Calculations on an O atom (of a hydroxyl; neighbours Zn at 1.99 Å (which has 4 O), Zn at 2.04 Å (6 O), In at 2.15 Å (6 O); H at 1.007 Å; 1.01 Å from the defect) at interstitial H (charge +1; as a hydroxyl; nearest metals Zn at 2.3 Å, Zn at 2.3 Å, Zn at 2.6 Å, Zn at 2.6 Å and In at 2.8 Å) in amorphous-phase InGaZnO₄ with r2SCAN ΔSCF (remark: a learned potential made the glass; without the cell's charged background, about 0.2 eV higher per unit of positive charge) yield an O 1s core-level shift (CLS) from the mean O binding energy in the pristine film of 0.83 eV.